Simulation summary

ordered Hf$_{0.5}$Zr$_{0.5}$O$_{2}$ (Pc), complex of a silicon-for-hafnium substitution and a tungsten-for-hafnium substitution, polar orthorhombic phase, Hf and Zr in alternate (001) planes, charge 0, spin 1, about C1 symmetry, nucleus: W with 7 O at 1.97 to 2.37 Å, part of the defect and with the most spin
functional: r²SCAN on HSE06 geometries
spin density integrated over the atom's Voronoi cell: 1.444 electrons

reaction Ti(CH3)2Cp2* + H* → Ti(CH3)2(Cp)* + CpH* on Si-terminated C49-TiSi2(021) (axes a < c < b)
functional: harmonic transition-state theory on optB88-vdW//rev-vdW-DF2
remark: the same calculation in rev-vdW-DF2 missed its lab check on barriers; the saddle is only one stage's, and another may be higher; the barrier may be far too high, as the path may not begin at the reactant's lowest pose; DFT didn't follow the whole path
log10 of the site-normalized forward rate constant in s⁻¹ at unit coverages, 200 °C: -7.3
log10 of the site-normalized forward rate constant in s⁻¹ at unit coverages, 300 °C: -3.6
log10 of the site-normalized forward rate constant in s⁻¹ at unit coverages, 400 °C: -1.1
log10(k$_{rev}$/s⁻¹) at 300 °C, per site at unit coverages: -2.7

acetylacetone (enol) adsorbed on bare rutile GeO2(110), coverage 0.93 per nm², intact
functional: r²SCAN+rVV10
remark: depends on the slab's thickness; at best metastable, as a reacted form is lower in r2SCAN+rVV10
ΔE$_{ads}$ (negative means binding): -1.88 eV

SrF$_{2}$(111) facet, reaction Sr* + PEt3(g) → Sr(PEt3)* at a top Sr atom (originally bonded to 7 F), 1.29 nm² slab cell
functional: ωB97M-V//r²SCAN+rVV10
remark: not checked against measurements
ΔE$_{rxn}$ for the ligand-uptake step: -0.75 eV

reaction Cu(cod)* → Cu(cyclo[CCH2CH2CHCHCH2CH2CH])* + H* on Al/Cu-terminated θ-CuAl2(101), cod: 1,5-cyclooctadiene
functional: harmonic transition-state theory on rev-vdW-DF2
remark: this method missed its lab check on barriers
200 °C forward rate constant, log10(k/s⁻¹): 2.3
300 °C forward rate constant, log10(k/s⁻¹): 4.1
400 °C forward rate constant, log10(k/s⁻¹): 5.4
log10(k$_{rev}$/s⁻¹) at 300 °C, per site at unit coverages: 4.1

clean NiAl(110) surface, C atom (bonded to 3 F and C; one of 2 alike) of intact adsorbed hexafluoroacetylacetone (enol), adsorbed at a surface density of 1.08 × 10¹⁴ per cm²
functional: PBEsol ΔSCF on r²SCAN+rVV10 geometries
remark: not checked against measurements
core-level C 1s binding-energy shift (relative to C bonded to 3 F and C in gaseous Hhfac, a mean over 2 such atoms, after adding the adsorbate-free surface's work function): -2.52 eV

low-density amorphous InGaZnO$_{4}$ (4.75 g/cm³) with an O vacancy, realization no. 7 of the 168-atom cell, electron chemical potential at the CBM, atomic reference ½O$_{2}$
functional: HSE06
remark: a learned potential made the glass; not checked against measurements
formation energy of the energetically most favourable site, charge 0: 2.22 eV

reactant complex of the gas-phase silylation Cu(dmap)2 + SiH2Cl2 → Cu(SiHCl2)(dmap) + Hdmap, doublet; Hdmap: 1-dimethylamino-2-propanol, dmap: 1-dimethylamino-2-propoxide
functional: ωB97X-D3(BJ)
scissile Cu–O bond distance: 2.00 Å
bond order (Mayer) of the Cu–O bond broken on going from reactants to products: 0.85
scissile H–Si bond distance: 1.47 Å
bond order (Mayer) of the H–Si bond broken on going from reactants to products: 0.95
separation of the copper and silicon atoms between which the reaction forms a bond: 3.24 Å
copper-silicon bond order from Mayer analysis for the bond that the reaction forms: 0.02

tantalum disilicide (P6$_{2}$22), dissolved Hf, chemical potentials bounded by the elemental phases or spontaneous vacancy formation, competing compounds not considered
functional: RPBE on r²SCAN geometries
remark: the same calculation in r2SCAN missed its lab check; this route is in doubt
Ta-rich equilibrium activation enthalpy of diffusion via V_Ta, with its most stable site as the zero of energy: 8.30 eV
Si-rich equilibrium activation enthalpy of diffusion via V_Ta, with its most stable site as the zero of energy: 6.97 eV

hydroxylated α-Al$_{2}$O$_{3}$(0001) (15.3 bridging OH/nm²), band of the C-H stretch of CH bonded to two C (5 modes per cell) at the reacting site after the step O-H* + SiPh(OMe)3 → O-SiPh(OMe)2* + MeOH, 1.4 nm² per periodic cell
functional: PBEsol
remark: not checked against measurements; the product may have lower forms; rough, from few k-points
IR band intensity per simulation cell (sum over both field directions parallel to the surface): 36 km/mol

the gas-phase abstraction IrH(PF3)4 + H → Ir(PF3)4 + H2
functional: transition-state theory with Eckart tunneling on PBE0-D3(BJ)//ωB97X-D3(BJ)
remark: not checked against measurements; strong spin-orbit coupling is left out
decadic logarithm of the reaction rate constant in cm³ per molecule per second at 100 °C in the high-pressure limit: -10.5
decadic logarithm of the reaction rate constant in cm³ per molecule per second at 200 °C in the high-pressure limit: -10.5
decadic logarithm of the reaction rate constant in cm³ per molecule per second at 300 °C in the high-pressure limit: -10.5
decadic logarithm of the reaction rate constant in cm³ per molecule per second at 400 °C in the high-pressure limit: -10.4

α-quartz SiO$_{2}$(0001) hydroxylated with 9.7 geminal silanols per nm², one impact of a neutral 25 eV Ar atom, incident along the normal, aimed at a point 0.1 Å from the highest Si atom, on a line that passes 1.36 Å from O at the top and 1.42 Å from O 0.2 Å below the top, slab at 0 K, at the moment of the greatest force on the projectile
functional: r²SCAN+rVV10 on r²SCAN geometries
remark: not checked against measurements; one trajectory, not a mean
system potential energy measured from that of the unperturbed target and the free projectile: 10.72 eV

Si$_{3}$H$_{8}$* → SiH$_{3}$SiH$_{2}$* + SiH$_{3}$* on Co/Si-terminated CoSi(100) with 13.7 Si/nm² preadsorbed, slab cell with a surface area of 1.17 nm²
functional: rev-vdW-DF2
remark: this method missed its lab check on clean surfaces' barriers; it binds differently on the clean surface
change in apparent activation energy relative to the clean surface, both measured from the gas phase: 3.44 eV

the gas-phase dissociative electron attachment e⁻ + Rh(iPr-amd)(C2H4) → Rh(C2H4)⁻ + iPr-amd, iPr-amd: N,N'-diisopropylacetamidinato
functional: PBE0-D3(BJ)//ωB97X-D3(BJ)
remark: not checked against measurements
minimum energy thermochemically required for the reaction at 0 K: 2.65 eV

amorphous In-Zn mixed oxide with a molar In-to-Zn ratio of 2:1, O atom (of a hydroxyl; neighbours In at 2.08 Å (which has 5 O), In at 2.10 Å (5 O); H at 0.997 Å; 1.0 Å from the defect) at interstitial H (charge +1; as a hydroxyl; nearest metals Zn at 2.5 Å, In at 2.6 Å, In at 2.7 Å, In at 3.1 Å and Zn at 3.1 Å)
functional: HSE06 ΔSCF on r²SCAN geometries
remark: a learned potential made the glass; includes a lasting rearrangement of the glass; without the cell's charged background, about 0.2 eV higher per unit of positive charge
XPS chemical shift ΔE$_{b}$ of the O 1s level relative to its mean in the defect-free film: 1.07 eV

SiO$_{2}$ on Si$_{0.5}$Ge$_{0.5}$(001) strained to the silicon lattice, Si dangling bond (backed by two Si and one Ge, a centre of the Pb family) near the interface, 0.9 Å into the Si0.5Ge0.5 from interface 1, total charge 0, reaction: Si-H + H′2 → Si-H′ + HH′
functional: HSE06
remark: one path at one site in one model; this method missed its lab check
energy of the initial state with respect to a lone neutral passivated site and a free H$_{2}$ molecule: 0.14 eV
E(TS) w.r.t. isolated passivated site (q = 0) + gas-phase H$_{2}$: 2.64 eV